Computed values

Formula; Symmetry; System; Functional; Remark; Result
Rb2NaRhBr6; P-3m1; -; DFT-PBEsol; -; me* 0.99 m0
La₂PdZnAs₂O₂; P-4m2; +2.4% (110) biaxial strain; DFT-HSE06; -; volume per atom 19.4 Å^3/atom
PbGa2S2Se2; Cccm; -; HSE12; -; volume per atom 25.1 Å^3/atom
B₂NP; P-4m2; +2.4% (110) biaxial strain, out-of-plane dimension fixed; DFT (LDA); -; "strain energy Es 17.85 meV atom⁻¹; direction-averaged in-plane stress σip (positive for tension) 13.63 GPa"
YMnCo₄; F-43m; -; DFT-r2SCAN; -; lowest zone-center optical phonon frequency (negative if imaginary) 140.2 cm⁻¹
RbK₂TlBr₄; P2/m; -; DFT-HSE06; -; lowest zone-center optical phonon frequency (negative if imaginary) 30.35 cm⁻¹
Sn₄SSeTe₂; Pm; at the lattice parameters of Ge₄SSeTe₂; r2SCAN+rVV10; -; lowest zone-center optical phonon frequency (negative if imaginary) 37.27 cm⁻¹
CrAu₃; Pm-3m; -; rSCAN; -; formation enthalpy -0.06 eV per atom
RbYSSe; R3m; -; GW (G0W0 from r2SCAN); -; theoretical band gap 3.61 eV
CaLa2Te3; P-3m1; -; SevenNet-l3i5 (machine-learned potential); -; volume per atom 33.9 Å^3/atom
PtPdIn; C2/m; +5.4% shear strain between [010] and [001]; DFT-PBEsol; -; lowest zone-center optical phonon frequency (negative if imaginary) 72.75 cm⁻¹
Ga₂AlNP₂; I-4m2; -; DFT-PBEsol; without LO-TO splitting; highest optical phonon frequency at Γ 514 cm⁻¹
LiSi₂P₃; Imm2; -; rev-vdW-DF2; without LO-TO splitting; highest optical phonon frequency at Γ 509 cm⁻¹
Mg₂La₂Pd; I4/mmm; +3% (001) biaxial strain, out-of-plane dimension fixed; DFT-HSE06; -; theoretical band gap 0.00 eV
perovskite LaNiO₃; R-3c; -; DFT-HSE06; doubtful: it includes the strain energy of another functional's geometry; formation enthalpy -2.23 eV per atom
MoWNi₈; P4/m; -; DFT-PBEsol; -; volume per atom 11.2 Å^3/atom
CsYSe₂; R3m; -; SCAN; -; me* 0.54 m0
ScZrAuZn; P4mm; -; DFT-r2SCAN; -; formation enthalpy -0.53 eV per atom
TeS; P1; -; DFT-r2SCAN; "doubtful: it relaxed to a cell whose proportions differ from the given one's by over 8%; without LO-TO splitting"; highest optical phonon frequency at Γ 430 cm⁻¹
RuAsP; Pmn2₁; -; PET-OMat-S+D3(BJ) (machine-learned potential); without LO-TO splitting; highest optical phonon frequency at Γ 463 cm⁻¹
BaSrZnGe; Amm2; at the lattice parameters of BaSrSnGe; DFT-PBEsol; doubtful; "EPC constant λ 0.827; mean free path le of conduction electrons at room temperature 1.739 nm"
MgAgZn₂; I-4m2; -; PET-OMat-S (machine-learned potential); -; "Hill-averaged shear modulus GH 21.38 GPa; VRH-averaged elastic modulus E 57.75 GPa; single-crystal elastic constant C11 86.33 GPa; single-crystal elastic constant C12 53.03 GPa; single-crystal elastic constant C13 55.46 GPa; single-crystal elastic constant C33 80.16 GPa"
TiMo₃Se₂Te₆; P3m1; +1% uniaxial deformation along [1-100]; r2SCAN+rVV10; -; "density of states within about 0.4 eV of the Fermi energy 0.234 states/eV per atom; strain energy Es 0.876 meV atom⁻¹; uniaxial stress (+ tensile, − compressive) 1.143 GPa"
Nb₂VRh; P4/mmm; +4.5% (001) biaxial strain, out-of-plane dimension fixed; DFT-r2SCAN; -; lowest zone-center optical phonon frequency (negative if imaginary) 97.82 cm⁻¹
3R-NbSe₂; R3m; under uniaxial strain of -1.5% in the [11-20] direction, other dimensions fixed; DFT-r2SCAN; -; "density of states within about 0.2 eV of the Fermi energy 0.890 states/eV per atom; average vF 2.421 10⁵ m/s"
Sr₂SeS₅; P1; -; DFT-PBEsol; -; bulk elastic modulus 36 GPa
Cs₂Mg₂PBi; P4mm; -; PET-MAD-S 1.6 (machine-learned potential); -; formation enthalpy -0.68 eV per atom
VWS₄; Amm2; at the lattice parameters of NbWS₄; vdW-DF-cx; -; total magnetic moment per atom 0.10 μB/atom
Sr6PbO8; Fm-3m; -; DFT-r2SCAN; without LO-TO splitting; highest optical phonon frequency at Γ 455 cm⁻¹
BaSiP₂O₈; C2/m; -; r2SCAN+D4; without LO-TO splitting; highest optical phonon frequency at Γ 1218 cm⁻¹
WCuAl4; I4/mmm; -; PET-MAD-S 1.6 (machine-learned potential); -; bulk elastic modulus 103 GPa
Cu2InGaSe2S2; Fmm2; -1.5% uniaxial strain along [010]; SevenNet-0 (machine-learned potential); -; "strain energy Es 1.033 meV atom⁻¹; uniaxial stress (+ tensile, − compressive) -1.002 GPa"